First-principles data

Ca$_2$Mg$_3$Rh in R$\bar{3}$m by r²SCAN → calculated band gap 0.00 eV
LiPuClF$_4$ in C2/m by r²SCAN → calculated band gap 1.70 eV
BaMg$_2$Ga$_3$ in Cmcm by r²SCAN → calculated band gap 0.00 eV
FrHgAs in P6$_3$/mmc by r2SCAN+rVV10 → calculated band gap 0.00 eV